First-principles data

We ran r²SCAN+U on SrNiF4 [I4/mcm] and found that its site-resolved magnetic moment (Ni) is 1.73 μB and its site-resolved magnetic moment (F) is 0.03 μB.

We ran r2SCAN on RuPd12Pt3 [P4/mmm] and found that its site-resolved magnetic moment (Ru) is 2.33 μB.

When TlCoFe2Cl8 [P-1] is calculated with r²SCAN+U+rVV10, the site-resolved magnetic moment (Co) is -2.63 μB and the site-resolved magnetic moment (Fe) is 3.69 μB.

We ran r²SCAN+U on Tl2W3MoO12 [C2/m] and found that its site-resolved magnetic moment (Mo) is 1.07 μB.